{"compound": "Fe5Pt4Mn", "space_group": "Pmmm", "method": "PBEsol", "computed band gap E_g [eV]": 0.00}
{"compound": "CaMg5Se6", "space_group": "C2/m", "system": "+1.6% (100) biaxial strain", "method": "r2SCAN-L", "computed band gap E_g [eV]": 2.45}